Calculated properties

Calculations on Ho2OSeF2 in P63/m with DFT (r2SCAN) yield a mean electron effective mass of 3.30 electron masses.

Calculations on CsLiTlBr$_3$ in P2$_1$/m with r²SCAN+rVV10 yield a mean electron effective mass of 0.91 electron masses.

Calculations on MgAl$_2$Te$_2$Se$_2$ in P1 with r²SCAN+rVV10 yield a mean electron effective mass of 0.45 electron masses.

Calculations on Bi3RuO7 in C2221 with DFT (r2SCAN) yield a mean electron effective mass of 0.71 electron masses.

With DFT (r2SCAN), we obtain for ZnInAlO$_4$ in Cmcm a mean electron effective mass of 0.29 electron masses.

Calculations on C$_8$H$_{14}$N$_4$O$_4$S$_2$Zn in C2/c with r²SCAN+rVV10 yield a mean electron effective mass of 22.00 electron masses.

With r²SCAN+rVV10, we obtain for Cd(BF$_4$)Br in C2/m a mean electron effective mass of 0.58 electron masses.

Calculations on Rb$_2$TlIrO$_4$ in I-4m2 with DFT (r2SCAN) yield a mean electron effective mass of 1.80 electron masses.